DFT results

compound, symmetry, case, functional, remark, result
Hf10VSb5, I422, -, DFT-PBE, -, magnetic moment 0.0 μB/atom
Pt3Ge, Fm-3m, at 15 GPa, MACE-MPA-0 (machine-learned potential), -, c11 236.3 GPa; c12 332.7 GPa; c44 -24.81 GPa
ordered Sc0.5Al0.5N, "C2/m, no. 12", -, PET-OMAD-S (machine-learned potential), -, V/N 11 Å³/atom
BaSrZrSnO6, "Pmmm, no. 47", -, MACE-MPA-0 (machine-learned potential), -, V/N 15 Å³/atom
Ga3As3N8, Pm, -, DFT-PBEsol, -, computed VBM–CBM gap 0.0 eV
Pt2Co3Ge2Si3, "P3m1, no. 156", -, DFT-PBEsol, -, density 8.908 g/cm3; average nearest-neighbor distance ⟨dNN⟩ 2.353 angstrom; unit-cell parameter a 3.587 angstrom; c-axis lattice parameter 13.32 angstrom; average distance from the Co site to its first coordination shell 2.447 angstrom
RbN2, "I4/mmm, no. 139", -, DFT-r2SCAN, without LO-TO splitting, maximum zone-center phonon frequency (no LO-TO splitting) 2003 cm-1
AuBNCl, P3m1, -, DFT-r2SCAN, doubtful, density of electronic states g(E) within roughly 0.2 eV on either side of the Fermi level 0.279 states/eV per atom